First-principles data

alpha-alumina, point defect Os_Al, charge +3, spin 1, about C1 symmetry, nucleus: Os with 6 O at 1.83 to 1.96 Å, part of the defect and with the most spin | PBEsol on HSE06 geometries (remark: transition-metal guests' couplings missed their lab check; the orbital term is left out, and may be large; the isotropic part lacks core polarization) | axial ¹⁸⁹Os hyperfine coupling b (A∥ = a + 2b): 33.6 MHz